Simulation summary

H2 S3 Se1 Y2 (No. 6); r2SCAN+D3(BJ); hole conductivity effective mass (directional harmonic mean) 0.687 mₑ; maximum zone-centre vibrational frequency of the computational cell 2644 cm^-1; mixing energy relative to YHSe2 and YHS2 in the Pmn21 structure 3.827 meV per atom
As1 Cd1 Ga1 Se1 (No. 160); DFT-r2SCAN; calculated energy gap 0.60 eV
ordered CdS0.6Se0.4 (No. 119), uniaxial strain ε = +1% along [001]; MVS; calculated energy gap 1.92 eV
Si6C4SnGe (Cm); PET-MAD-S 1.6 (machine-learned potential); isotropic shear modulus μ (Hill approximation) 70.81 GPa; Young's modulus (Voigt–Reuss–Hill average) 176.8 GPa; maximum zone-centre vibrational frequency of the computational cell 864.7 cm^-1; mixing energy relative to Si3C2Sn and Si3C2Ge in the P3m1 structure 1.168 meV per atom; Poisson's ratio from the Hill-averaged bulk and shear moduli 0.248; polycrystalline longitudinal elastic wave velocity vl 7.441 km/s
ordered BaS0.5Te0.5 (No. 160); DFT-PBEsol (remark: without LO-TO splitting); highest phonon wavenumber at q = 0 (without LO–TO splitting) 182 cm^-1
CaLu2AlO (P4/mmm), on the lattice of CaY2AlO; DFT-PBEsol; intrinsic resistivity at 300 K 36.1 micro-ohm cm
Al1 Ga2 N4 Sc1 (No. 38); MACE-MPA-0 (machine-learned potential) (remark: without LO-TO splitting); highest phonon wavenumber at q = 0 (without LO–TO splitting) 659 cm^-1
Ga1 La1 Mn1 (No. 129); DFT-HSE06 (remark: not the ground state); density of states N(E) averaged over approximately EF ± 0.2 eV 0.594 states/eV per atom; spin polarization near the Fermi level -0.24 %; largest single-site spin moment (m_max) 4.439 μB
Ag2 Cd1 S2 Te2 V1 (No. 42); optB88-vdW; density of states N(E) averaged over approximately EF ± 0.2 eV 0.362 states/eV per atom; spin polarization near the Fermi level 82.91 %; largest single-site spin moment (m_max) 1.118 μB
Ti6HfSiC4 (P-6m2); DFT-HSE06; density of states N(E) averaged over approximately EF ± 0.4 eV 0.319 states/eV per atom
Ca1 Pd2 Si2 Sr1 (No. 99); PET-OMat-S (machine-learned potential); B0 50 GPa
NaLiSc2Se4 (I-4); SCAN (remark: doubtful: it includes the strain energy of another functional's geometry); formation energy from the elements -1.60 eV/atom